First-principles data

BiTa3(PO4)6 in R3, No. 146 / DFT (r2SCAN) / shear modulus 35.1 GPa / modulus of elasticity in tension 87.6 GPa / Poisson ratio (ν) 0.25 / calculated density 4.43 g/cm³ / hydrostatic bulk modulus 57.7 GPa / universal anisotropy factor A_U 1.3